Simulation summary

ordered Ga0.8Al0.2As0.6Sb0.4 [R3m]; HSE06; mean electron effective mass 0.05 m_e
InPO4 [F-43m]; HSE06; density 2.610 g/cm³; mean distance to the nearest neighbour 1.599 Å; lattice constant a 8.112 Å; mean distance from the P site to its 4 nearest neighbours 1.521 Å; vs experimental value: InPO4 (orthorhombic, Cmcm): density = 4.9 g/cm³ (298 K)
Pb3Si2 [R-3m]; HSE06; density of states within about 0.2 eV of the Fermi level 0.115 states/eV per atom
RuW [Pm-3m]; LDA (remark: doubtful); net magnetic moment 0.0 μB/atom
Al5Ti [Cm]; SevenNet-l3i5 (machine-learned potential); formation energy -0.2 eV/atom
Ga4BAs5 [R3m]; GFN1-xTB (tight binding); bulk modulus 68 GPa
CuPtNb [P-6m2]; HSE06; elastic constant C13 99.47 GPa; elastic constant C33 471.1 GPa; elastic constant C44 44.24 GPa; Poisson's ratio (Hill average) 0.348; longitudinal speed of sound in a polycrystal 4.938 km/s; transverse speed of sound in a polycrystal 2.384 km/s
Li3SiF7 [Cm]; r²SCAN; calculated band gap 8.1 eV
4H-SiC [P6_3mc], initially P63mc; HSE06; calculated band gap 3.2 eV; vs experimental value: band gap = 3.25 eV (4H, indirect)
AgBF4 [Cmcm]; HSE06; density 3.754 g/cm³; mean distance to the nearest neighbour 1.590 Å; lattice constant a 7.170 Å; lattice constant b 6.548 Å; lattice constant c 7.336 Å; mean distance from the Ag site to its 8 nearest neighbours 2.634 Å
BaLa2Ga3 [P4/mmm]; HSE06; formation energy -0.5 eV/atom
BiYNa2Te4 [P2/m], +1% (100) biaxial strain; r²SCAN; calculated band gap 1.6 eV
WMo2S5Te [P3m1], +1% biaxial strain in the (0001) plane; rVV10; volume 20 Å³/atom
InAgSe2 [C2/m]; HSE06; density 5.655 g/cm³; mean distance to the nearest neighbour 2.544 Å; mean distance from In to its 6 nearest neighbours 2.753 Å; vs experimental value: InAgSe2 (chalcopyrite, I-42d): density = 5.81 g/cm³ (X-ray)
GaMnGe [P4/nmm], -3.6% (100) biaxial strain; rVV10; density of states within about 0.2 eV of the Fermi level 0.551 states/eV per atom; spin polarisation near the Fermi level -46.21 %; largest spin moment on one atom 1.754 μB; vs experimental value: unstrained GaMnGe (Cu2Sb type, P4/nmm): ordered moment = 1.66 μB (for Mn, M(I) site)
MgHg2Te3 [Imm2]; DD-RSH-CAM; calculated smallest direct gap 1.131 eV